Computed values

rock-salt CrN [Fm-3m] by r2SCAN meta-GGA (remark: not the ground state) => net spin moment 1.46 μB per atom
YCoF6 [P4_2/mcm, tetragonal] by PBE+U => net spin moment 0.50 μB per atom